- reaction Ru(C6H6)(chd)(g) + 12 (CH3)2NNH2(g) → Ru(s) + 12 CH3NCH2(g) + 12 HCN(g) + 19 H2(g), chd: 1,3-cyclohexadiene: optB88-vdW//rev-vdW-DF2 (remark: this method missed its lab check, putting depositions too far uphill) E_elec(products) − E_elec(reactants) 19.49 eV, Gibbs reaction energy at 200 °C, all gases at 1 bar each -7.22 eV, Gibbs reaction energy at 300 °C, all gases at 1 bar each -11.61 eV, Gibbs reaction energy at 400 °C, all gases at 1 bar each -16.07 eV
- net reaction MoF6(gas) + 3 HCOOH(gas) → Mo(solid) + 3 CO2(gas) + 6 HF(gas): rev-vdW-DF2 (remark: this method missed its lab check, putting depositions too far uphill) E_elec(products) − E_elec(reactants) 1.48 eV, Gibbs reaction energy at 200 °C, all gases at 1 bar each -1.86 eV, Gibbs reaction energy at 300 °C, all gases at 1 bar each -2.51 eV, Gibbs reaction energy at 400 °C, all gases at 1 bar each -3.17 eV
- reaction Rh(C2H4)2Cp(g) + 18 H2O(g) → Rh(s) + 9 CO2(g) + 49/2 H2(g): optB88-vdW//rev-vdW-DF2 (remark: this method missed its lab check, putting depositions too far uphill) E_elec(products) − E_elec(reactants) 6.49 eV, Gibbs reaction energy at 200 °C, all gases at 1 bar each -5.03 eV, Gibbs reaction energy at 300 °C, all gases at 1 bar each -6.54 eV, Gibbs reaction energy at 400 °C, all gases at 1 bar each -8.12 eV